DFT results

## cesium gold selenide (CsAuSe2) [P4/mbm], under 1.5 GPa pressure
DFT-PBEsol results
volume: 29.6 Å³ per atom